r²SCAN molecular dynamics gives the recoil ejection of WCl from the surface of initially bare W(110), then modified (added Cl: 4.7 per nm²) (kick along the outward normal to the group WCl as a whole with ligands that it shared with its neighbours, which has 10 W-W, 1 W-Cl and 2 Cl-W bonds to the surface and whose W lies 1.83 Å below the highest atom, 0.85 nm² cell at 0 K, one trajectory after a recoil of 13.84 eV) an outward z-displacement of WCl at time 158.89 fs of 3.55 Å, an outward z-displacement of WCl at time 201.78 fs of 4.04 Å and an outward z-displacement of WCl at time 255.19 fs of 4.54 Å.